DFT results

With optB88-vdW//rev-vdW-DF2, we obtain for the reaction Ru(acac)2(CO)2* + O* → Ru(acac)(CO)2* + CH3C(O)2CHC(CH3)O* on Ru(10-15) (acac: acetylacetonate) (remark: this method puts whole depositions too far uphill) an energy of reaction with all species adsorbed separately of -1.55 eV.
Calculations on interstitial hydrogen near the interfaces of SiO2 with the two polar faces of 4H-SiC (model 3) (0.1 Å into the amorphous SiO2 from interface 2, the C face, (000-1), of 4H-SiC against SiO2, bonded to 1 C at charge +1, bonded to 1 Si at charge -1) with r2SCAN (remark: one site in one model; a metastable level in HSE06; its depth differs with its charge; the same calculation in HSE06 missed its lab check) yield a (0/-1) charge transition level above the VBM of 4H-SiC of 1.09 eV.
With HISS, we obtain for V_Ga near the interface of Al2SiO5 with the (0001) face of GaN (1.5 Å into GaN from interface 2, N-polarity (000-1) face of GaN touching Al2SiO5, 4 bonds to N) (remark: one site in one model; the defect moves or rebonds away from this site; the same calculation in HSE06 missed its lab check) an energy of the +2/+1 transition level relative to the valence-band edge of GaN of 2.31 eV and an energy of the +1/-1 transition level relative to the valence-band edge of GaN of 2.00 eV.
With HSE06, we obtain for the point defect Zn(Hf) in tetragonal hafnium silicate (I41/amd, #141) (total magnetization (μB): 1 for q = +1, 0 for q = 0) (remark: the same atoms are lower as another defect; from an extrapolated curve; such values missed their lab check) a ΔE_rel at q = +1, initial geometry q = 0 of 1.17 eV and a Huang–Rhys factor in charge state +1, starting from the geometry of charge state 0 of 36.
With rev-vdW-DF2//r2SCAN+rVV10, we obtain for the reaction O-Ni(dmamp)* + H2O → O-Ni(OH)* + Hdmamp (co-reactant's ligand exchange; following O-H* + Ni(dmamp)2 → O-Ni(dmamp)* + Hdmamp; the grafted Ni is bonded to one O and one OH of the surface; dmamp = 1-dimethylamino-2-methyl-2-propoxo) on low-cristobalite SiO2(101) with 4.9 single silanol groups per square nanometre (1.63 nm² surface cell) (remark: r2SCAN+rVV10 missed its lab check on barriers; a lower path may exist; a spin crossing wasn't calculated; its electronic state is in doubt; the reference surface isn't in its lowest form; the reference surface relaxed to a lower form) a saddle-point energy relative to the separated reactants of -0.11 eV.
With optB88-vdW//rev-vdW-DF2, we obtain for the reaction Si2H6* → 2 SiH3* on Co/Si-terminated CoSi(100) precovered with 8.5 Cl per nm² (surface cell area 1.17 nm²) (remark: not checked against measurements; the surface itself rearranges; it may split as it lands) an energy of reaction with all species adsorbed separately of 0.77 eV.
With HSE06, we obtain for the (Zn(Ga)–N(O)) defect complex in monoclinic IGZO (P2/m, #10) (cation-ordered model, O sublattice site surrounded by 2 Ga + 2 Zn at 1.99 Å on average, spin moment 2 μB at charge +2 and 1 μB at charge +1, higher-energy local minimum at charge +2) (remark: one charge is never the lowest (negative U)) a mass-weighted displacement ΔQ between charge states +2 and +1 of 4.63 amu^½ Å and a maximum ionic displacement between the +2 and +1 charge states of 0.40 angstrom.
Calculations on the aqueous cleavage of the Ge-Ge bond of Ge(GeH3)(OH)2-GeH3 (a cluster model of germanium) by two HF (microsolvated by 3 additional H2O, c(preassociated etchant) = 1 mol/L, associative path) with ωB97M-V/SMD//B3LYP-D4 (remark: this method missed its lab check) yield a Gibbs free energy of the reactant complex relative to the separated reactants at 25 °C of 16.4 kJ mol⁻¹ and a Gibbs free energy change from the separated reactants to the product complex at 25 °C of -3.2 kJ mol⁻¹.
With DD-PBE0 on HSE06 geometries, we obtain for Y on Hf's site next to interstitial Cu in monoclinic HfO2 (P21/c) (charge -1, spin 1/2, about C1 symmetry, nucleus: Y with 7 O at 2.17 to 2.33 Å, part of the defect, 3.39 Å from the atom with the most spin) (remark: this charge is never the stable one) a site spin magnetisation (Voronoi-cell integration) of 0.000 electrons.
With PBEsol on HSE06 geometries, we obtain for the (N(i)–S(Si)) defect complex in silicon (charge 0, spin 1/2, about Cs symmetry, nucleus: S with 3 Si at 2.30 to 2.34 Å, part of the defect, 2.34 Å from the atom with the most spin) (remark: the cell is far too small for this state; the isotropic part lacks core polarization) an isotropic ³³S hyperfine constant of 108 MHz and a uniaxial hyperfine constant (A∥ − a)/2 of sulfur-33 of 1.62 MHz.
Calculations on the dissociation of adsorbed HI into adsorbed H and I on Mo(110) with 10.7 preadsorbed F atoms per nm² (surface cell area 1.12 nm²) with r2SCAN+rVV10//rev-vdW-DF2 (remark: the same calculation in rev-vdW-DF2 missed its lab check on clean surfaces' barriers; the layer rearranges into a higher form than its reference, and a lower one may exist; the layer has a lower arrangement that the search missed; the saddle is mainly another motion than the bond's breaking) yield an activation energy of the reverse reaction from the separately adsorbed products of 2.43 eV.
With HISS, we obtain for one F atom replacing one O atom in amorphous In-Zn oxide (In:Zn atomic ratio 1:1) (3-fold O site, pre-defect distances 1.86/1.88 Å to Zn and 2.07 Å to In) (remark: a learned potential made the glass; not checked against measurements; one site in one model; one of its charges may have a lower form) a transition level (+1/-1) below Ec of -0.28 eV.
With r2SCAN, we obtain for the point defect Ir(Zr) in tetragonal zirconia (remark: this charge state isn't settled) a d_min(Ir–O), q = +7 of 1.82 angstrom and a displacement of Ir from the lattice site in charge state +7 of 0.05 angstrom.
Calculations on the dissociation of adsorbed CH3OH into CH3O* and H* on Ir(211) bearing 1.6 hexafluoroacetylacetonate per nm² (1.82 nm² cell, hfac: hexafluoroacetylacetonate) with harmonic transition-state theory on r2SCAN+rVV10//rev-vdW-DF2 (remark: the same calculation in rev-vdW-DF2 missed its lab check on clean surfaces' barriers) yield a base-10 logarithm of the forward reaction rate constant in s⁻¹ at 200 °C of 4.6, a base-10 logarithm of the forward reaction rate constant in s⁻¹ at 300 °C of 6.0, a base-10 logarithm of the forward reaction rate constant in s⁻¹ at 400 °C of 7.1 and a common logarithm of the rate constant of the back reaction in s⁻¹ per site, at 300 °C and unit coverages of 1.6.
With HSE06 on r2SCAN geometries, we obtain for an O atom (bonded to 3 Ga; 2.92 Å from the defect) at an O vacancy (charge 0; the missing O was bonded to 3 Ga; nearest metals Ga at 1.5 Å, Ga at 1.8 Å, Ga at 2.4 Å, Ga at 2.9 Å and In at 3.6 Å) in amorphous In-Ga oxide (In:Ga = 1:5) (remark: such values missed their lab check; a learned potential made the glass) a ¹⁷O NMR quadrupolar coupling parameter C_Q of 5.29 MHz.
With r2SCAN, we obtain for SiO2/GaN(1-100) interface with a nearby oxygen vacancy (d = 5.4 Å from interface 1 into a-SiO2, local coordination 2 × Si) (remark: one site in one model; one charge is only metastable; the same calculation in HSE06 missed its lab check) an energy of the +1/0 transition level relative to the valence-band edge of GaN of -0.32 eV.